First-principles data

When Au incorporated on the Zn sublattice (8-fold site) in Ca$_{4}$Zn$_{3}$Sn (#166) (1 in 12) is calculated with DFT (r2SCAN), the electronic DOS in a window of about ±0.4 eV centered on the Fermi energy is 0.564 states/eV per atom.
When PdAu$_{2}$Sn$_{4}$ (#12) is calculated with DFT (r2SCAN), the electronic DOS in a window of about ±0.4 eV centered on the Fermi energy is 0.388 states/eV per atom.